Q: What does RPBE on r²SCAN+rVV10 geometries give for the short-circuited Ru(0001)/Pca2_1-Hf₀.₅Zr₀.₅O₂(111)/Ru(0001) heterostructure (6 cation planes thick, ordered alloy, hcp Ru strained to fit the film, abrupt single-domain model, polarization counted from cubic fluorite, with Ta in place of the metal of the electrode's first plane at its top interface) (remark: not checked against measurements; an electrode reconstructed; such voltages were far off in lab checks, mostly with the wrong sign)?
A: The built-in voltage (ΦBn,top − ΦBn,bottom)/q at D = 0 is -0.57 V.